Computed values

Formula & System & Theory & Remark & (-1/-2) charge transition level above the VBM of 4H-SiC [eV] \\
\hline
near-interface H-decorated B_C defect in the polar-face SiO$_2$/4H-SiC stack & 6.4 Å into the 4H-SiC from its (0001) silicon-face interface with SiO$_2$ (interface 1) & hybrid DFT (HSE06) & one site in one model; a metastable level; the passivant doesn't stay bonded at the defect; this method missed its lab check & 2.10 \\